Formula	Space group	Case	Functional	Result
W3Ge2Si4	Cm	-	LDA	volume per atom 13.7 Å3/atom
AlBN₂	-	nanosheet	PBEsol	EA 1.97 eV